First-principles data

initially clean Ag(111) after adsorption of 13.9 F atoms per nm², 0.86 nm² supercell | r²SCAN+rVV10 (remark: a rebuilt layer, which a real surface needn't reach; from a provisional projection) | mean F-Ag ICOHP (added F bonded to 4 Ag) -0.68 eV | mean F-Ag bond order ICOBI (added F bonded to 4 Ag) 0.10